Computed values

PBEsol ΔSCF on r2SCAN geometries predicts that a Si_Hf center in tetragonal HfSiO4 [I4_1/amd] (charge -2, atom: Si with 4 O at 1.89 to 2.44 Å, part of the defect) (remark: such values missed their lab check; the frozen core may make Si's shifts 10 to 20% too large) has a Si 2p BE shift vs. pristine crystal of -1.42 eV. PBEsol on r2SCAN geometries gives Ti on Hf's site (3.3 Å into the monoclinic HfO2(010) from the electrode's outer plane; nearest its centre are Ti at 0.0 Å, O at 1.8 Å and O at 1.8 Å) in a stack of TiN(001)/monoclinic HfO2(010)/TiN(001) capacitor (remark: atoms' shifts narrowly missed their lab check; one small model of the interface; the stack has a lower, rebuilt form; includes a wider rearrangement of the stack) an initial-state contribution to the defect-induced O 1s binding-energy shift ΔE_B of an individual atom 1.8 Å from the defect center (algebraically lower of 2 distinct shifts at that distance) of 0.20 eV, an initial-state O 1s core-electron binding energy shift (ΔCEBE) induced by the defect on one atom lying 1.8 Å from its centre, the higher in value of 2 classes at that radius of 0.72 eV, a defect-induced O 1s BE shift in the initial-state approximation (one atom, 1.9 Å from the defect center) of 0.19 eV, a defect-induced O 1s BE shift in the initial-state approximation (one atom, 2.0 Å from the defect center) of 0.12 eV, a defect-induced O 1s BE shift in the initial-state approximation (one atom, 2.2 Å from the defect center) of -0.10 eV and a defect-induced O 1s BE shift in the initial-state approximation (one atom, 2.9 Å from the defect center) of -0.03 eV. DD-PBE0 + transition-state theory with r2SCAN prefactors predicts that H_O in low-density a-InGaZnO4 (5.24 g/cm³) (mean across sites) (remark: a learned potential made the glass; not checked against measurements) has a log10(k/s⁻¹) for the lowest-barrier M–H → hydroxyl conversion at 100 °C, q = +1 of -4.7, a log10(k/s⁻¹) for the lowest-barrier M–H → hydroxyl conversion at 250 °C, q = +1 of 0.4 and a log10(k/s⁻¹) for the lowest-barrier M–H → hydroxyl conversion at 400 °C, q = +1 of 3.3. ωB97M-V//r2SCAN+rVV10 gives AlMe3 adsorbed on amorphous HfO2 with 6.7 OH per nm² (undissociated, 0.84 molecules/nm²) (remark: not checked against measurements; one small patch, and a learned potential made the glass; a bond of the surface opens) a ΔE_ads relative to ½ Al2(CH3)6(g) of -1.17 eV.